Computed values

[rev-vdW-DF2//r²SCAN+rVV10] amorphous HfO2 with 6.7 OH per 100 Å² of surface, 1-octanethiol adsorbed, 2.39 nm² supercell (remark: not checked against measurements; one patch of a glass that a learned potential made): energy of molecular adsorption, with negative values meaning bound = -1.27 eV
[optB88-vdW//r²SCAN+rVV10] clean TiN(100), reaction CH3S* + H2 → MeSH + H* at a full inhibitor layer of methanethiol (bound by MeSH → CH3S* + ½ H2; 6.2 per nm²), 1.78 nm² supercell (remark: r2SCAN+rVV10 missed its lab check on layers' densities and losses): activation energy from the adsorbed state = 0.99 eV, TS energy relative to separated reactants = 0.90 eV, ΔEr for forming the adsorbed products from the non-interacting reactants = 0.60 eV, ΔE, separated reactants → separated products = 1.60 eV, gaseous product desorption energy = 0.99 eV